Calculated properties

Crystal; System; Theory; Remark; Zn 2p3/2 XPS shift due to final-state effects, measured from the substrate's own peak [eV]
hydroxyl-covered wurtzite-type ZnO(0001) bearing 5.6 bridge-bonded OH groups per square nanometer; "surface Zn atom (bonded to 4 O; 1.2 Å below the adsorbate-free surface's top heavy atom; one of 3 alike) beside reacted B2H6 (rearranged), coverage 0.92 per nm²"; r2SCAN ΔSCF on r2SCAN+rVV10 geometries; "its lab check passed, but had no case like this; the slab has an unscreened polarization field; other products may be lower"; 0.20